ScRuZn5 [P4/mmm, no. 123], +2.4% equibiaxial strain in (001)
functional: MS-PBEl
density of electronic states g(E) within roughly 0.2 eV on either side of the Fermi level: 0.600 states/eV per atom